Calculated properties

DFT-HSE06 run on Si2ON2 (space group Cmc21), B on O's site finished: distance from the B atom to its nearest neighbour, Si (charge -3) = 1.83 Å, displacement of the B atom from the lattice site (charge -3) = 0.67 Å